DFT results

Compound & System & Functional & Remark & Zinc-67 quadrupolar coupling C_Q [MHz] \\
\hline
a-InGaZnO$_{4}$ & Zn atom (bonded to 4 O; 2.63 Å from the defect) at an O vacancy holding two H (charge +2; as one H on metal and a hydroxyl; the missing O was bonded to 1 In, 1 Ga and 1 Zn; nearest metals Ga at 1.8 Å, In at 2.4 Å, Zn at 2.5 Å, Zn at 3.0 Å and Ga at 3.6 Å) & LAK on r2SCAN geometries & such values missed their lab check; a learned potential made the glass; the sign means little, as η is near 1 & -12.4 \\